[r2SCAN ΔSCF] amorphous In-Zn oxide (In:Zn = 1:2), In atom (with a share of the trapped electrons; neighbours O at 2.15, 2.21, 2.28, 2.31 and 2.34 Å; nearest metal Zn at 2.74 Å; 1.95 Å from the defect) at an O vacancy (charge 0; the missing O was bonded to 3 In and 2 Zn; nearest metals Zn at 1.6 Å, In at 1.9 Å, In at 2.4 Å, Zn at 2.4 Å and In at 2.7 Å) (remark: not checked against measurements; a learned potential made the glass; includes a lasting rearrangement of the glass): core-electron binding energy shift ΔCEBE of In 3d from the In mean in the defect-free film = -0.41 eV
[HSE06 ΔSCF on r2SCAN geometries] amorphous indium gallium oxide with an atomic In:Ga ratio of 1:2, In atom (with a share of the trapped electrons; neighbours O at 2.09, 2.12, 2.14 and 2.60 Å; nearest metal Ga at 2.54 Å; 3.17 Å from the defect) at interstitial H (charge -1; as a hydroxyl; nearest metals Ga at 2.5 Å, In at 2.7 Å, Ga at 3.1 Å, In at 3.2 Å and Ga at 3.2 Å) (remark: not checked against measurements; a learned potential made the glass; the structure isn't a minimum in HSE06; metals trap two of the electrons, and in HSE06 such forms are almost never as stable as charge +1; includes a lasting rearrangement of the glass; without the cell's charged background, about 0.2 eV higher per unit of positive charge): core-electron binding energy shift ΔCEBE of In 3d from the In mean in the defect-free film = -0.42 eV
[HSE06 ΔSCF on r2SCAN geometries] amorphous In-Ga-Zn oxide (In:Ga:Zn = 10:1:1), In atom (neighbours O at 2.12, 2.13, 2.19, 2.28 and 2.35 Å; H at 1.90 Å; nearest metal In at 3.30 Å; 1.9 Å from the defect) at an O vacancy with one H 2.1 Å away (charge -1; as H on metal; the missing O was bonded to 3 In and 1 Zn; the metals nearest to the vacant site are In at 1.6 Å, In at 1.8 Å, Zn at 2.4 Å, In at 2.8 Å and In at 3.5 Å) (remark: not checked against measurements; a learned potential made the glass; it may ionize in a larger cell; metals trap two of the electrons, and in HSE06 such forms are almost never as stable as charge +1; without the cell's charged background, about 0.2 eV higher per unit of positive charge): core-electron binding energy shift ΔCEBE of In 3d from the In mean in the defect-free film = -0.40 eV
[LAK ΔSCF on r2SCAN geometries] amorphous InGaZnO4 with a low mass density of 4.75 g cm⁻³, In atom (with a share of the trapped electrons; neighbours O at 2.14, 2.16 and 2.18 Å; nearest metal In at 2.96 Å; 3.56 Å from the defect) at interstitial H (charge -1; as a hydroxyl; nearest metals In at 2.5 Å, Zn at 2.7 Å, Zn at 2.7 Å, In at 3.6 Å and Ga at 3.6 Å) (remark: not checked against measurements; a learned potential made the glass; metals trap two of the electrons, and in HSE06 such forms are almost never as stable as charge +1; without the cell's charged background, about 0.2 eV higher per unit of positive charge): core-electron binding energy shift ΔCEBE of In 3d from the In mean in the defect-free film = -0.35 eV
[r2SCAN ΔSCF] amorphous In-Ga-Zn oxide (In:Ga:Zn = 3:1:2), In atom (with a share of the trapped electrons; neighbours O at 2.12, 2.22 and 2.26 Å; nearest metal Zn at 3.05 Å; 1.47 Å from the defect) at an O vacancy with one H 2.8 Å away (charge -1; as H on metal; the missing O was bonded to 2 In, 1 Ga and 1 Zn; the metals nearest to the vacant site are In at 1.5 Å, In at 2.1 Å, Zn at 2.2 Å, Ga at 2.2 Å and Ga at 3.4 Å) (remark: not checked against measurements; a learned potential made the glass; metals trap two of the electrons, and in HSE06 such forms are almost never as stable as charge +1; without the cell's charged background, about 0.2 eV higher per unit of positive charge): core-electron binding energy shift ΔCEBE of In 3d from the In mean in the defect-free film = -0.17 eV
[HSE06 ΔSCF on r2SCAN geometries] amorphous indium gallium oxide with an atomic In:Ga ratio of 2:1, In atom (with a share of the trapped electrons; neighbours O at 2.11, 2.16, 2.31 and 2.48 Å; nearest metal Ga at 2.65 Å; 1.61 Å from the defect) at an O vacancy holding one H (charge -1; as H on metal; the missing O was bonded to 2 In and 1 Ga; nearest metals In at 1.6 Å, Ga at 1.8 Å, In at 2.2 Å, In at 3.5 Å and In at 3.5 Å) (remark: not checked against measurements; a learned potential made the glass; it may ionize in a larger cell; metals trap two of the electrons, and in HSE06 such forms are almost never as stable as charge +1; without the cell's charged background, about 0.2 eV higher per unit of positive charge): core-electron binding energy shift ΔCEBE of In 3d from the In mean in the defect-free film = -0.51 eV
[LAK ΔSCF on r2SCAN geometries] In2O3 in the amorphous phase, In atom (with a share of the trapped electrons; neighbours O at 2.15, 2.24, 2.24 and 2.34 Å; nearest metal In at 3.10 Å; 3.28 Å from the defect) at interstitial H (charge -1; as a hydroxyl; nearest metals In at 2.5 Å, In at 2.6 Å, In at 2.6 Å, In at 2.7 Å and In at 3.0 Å) (remark: not checked against measurements; a learned potential made the glass; it may ionize in a larger cell; metals trap two of the electrons, and in HSE06 such forms are almost never as stable as charge +1; includes a lasting rearrangement of the glass; without the cell's charged background, about 0.2 eV higher per unit of positive charge): core-electron binding energy shift ΔCEBE of In 3d from the In mean in the defect-free film = -0.60 eV
[LAK ΔSCF on r2SCAN geometries] amorphous In-Ga-Zn-O (In:Ga:Zn = 2:3:1), In atom (with a share of the trapped electrons; neighbours O at 2.13, 2.16, 2.41 and 2.50 Å; nearest metal In at 2.92 Å; 2.57 Å from the defect) at interstitial H (charge -1; as a hydroxyl; nearest metals Ga at 2.4 Å, Ga at 2.5 Å, In at 2.6 Å, Ga at 2.7 Å and In at 2.9 Å) (remark: not checked against measurements; a learned potential made the glass; it may ionize in a larger cell; metals trap two of the electrons, and in HSE06 such forms are almost never as stable as charge +1; without the cell's charged background, about 0.2 eV higher per unit of positive charge): core-electron binding energy shift ΔCEBE of In 3d from the In mean in the defect-free film = -0.59 eV